First-principles data

(101) surface of α-cristobalite SiO2 with 4.9 NH2 groups per nm², band of the scissor of NH2 bonded to Si (7 modes per cell) at the reacting site before the step N-H* + HfCl4 → N-HfCl3* + HCl, A_cell = 1.6 nm² | HSE06-D3(BJ) (remark: not checked against measurements; one of several forms of this termination) | IR intensity per cell with the field normal to the surface: 180 km/mol